First-principles data

At the DFT (r2SCAN) level, tantalum oxide (Ta6O) (C2/c, no. 15) shows a bulk modulus of 227 GPa.